- *Al(CH3)2Cl + *CuCl → *Al(CH3)2Cl2 + *Cu on Al-terminated θ-phase CuAl2(001): rev-vdW-DF2 (remark: further bonds break past the saddle) Cu-Cl distance in the transition state (breaking bond) 2.73 Å, Al-Cl distance in the transition state (forming bond) 2.71 Å, magnitude of the transition state's imaginary frequency (rigid slab) 117 cm-1, net Bader charge on the adsorbate in the transition state -1.75 e, zero-point correction to the forward barrier 0.00 eV